Q: What does r2SCAN give for SmCrB4 (space group Pbam)?
A: The N_5d(EF) of Sm in states/(eV·Sm atom) is 0.10, the N_3d(EF) of Cr in states/(eV·Cr atom) is 0.12 and the N_2p(EF) of B in states/(eV·B atom) is 0.015.

Q: What does r2SCAN give for FeMn3 (space group #139)?
A: The Mn 3d PDOS per atom integrated over occupied states is 5.6, the manganese 3d band centre (filled states only, Fermi level at zero) is -3.11 eV, the Fe 3d PDOS per atom integrated over occupied states is 6.8 and the iron 3d band centre (filled states only, Fermi level at zero) is -2.33 eV.

Q: What does r2SCAN+U give for BaMnF4 (space group I4/mcm)?
A: The principal EFG component Vzz at the Ba site is -0.60 ×10²¹ V/m², the EFG asymmetry (Ba) is 0.00, the magnitude of the Ba quadrupole coupling constant is 3.42 MHz, the highest NQR transition frequency for Ba is 1.71 MHz, the principal EFG component Vzz at the Mn site is 13.6 ×10²¹ V/m² and the EFG asymmetry (Mn) is 0.17.

Q: What does r2SCAN give for Pt2MoTa (space group #139)?
A: The density of states at the Fermi level is 0.68 per eV per atom.

Q: What does r2SCAN give for RhLaGe3 (space group #107)?
A: The plasma frequency ωp is 3.97 eV, the vF,rms is 6.17 ×10⁵ m/s, the interconnect figure of merit ρλ is 20.0 ×10⁻¹⁶ Ω m², the plasma frequency along the direction where it is lowest is 3.89 eV, the maximum plasma frequency is 4.15 eV and the product of resistivity and electron mean free path along the most favourable axis is 17.4 ×10⁻¹⁶ Ω m².

Q: What does r2SCAN+rVV10 shifted to the HSE06 gap give for C14H11N2O11Tb (space group #2) (remark: 4f levels left out)?
A: The direct optical absorption onset E_onset at 1 μm⁻¹ is 3.93 eV, the calculated blueshift of the absorption onset from the bandgap is 0.08 eV, the direct optical absorption onset E_onset at 10 μm⁻¹ is 4.03 eV, the optical absorption coefficient for vertical transitions at a wavelength of 589 nm is 0.00 per μm and the ideal solar cell efficiency for a 0.5 μm thick absorber with direct absorption only is 0.1 %.

Q: What does r2SCAN+rVV10 shifted to the HSE06 gap give for UCs2O2Se2 (space group #12)?
A: The refractive index at 589 nm in a direction 19° from the a axis is 2.02, the n at 589 nm along the indicatrix axis 11° from the crystallographic c axis is 2.34 and the refractive index along the b axis at 589 nm is 2.78.

Task: estimate the r2SCAN result for AlRu5Ti2B2 (space group #127).
Answer: E_form -0.7 eV per atom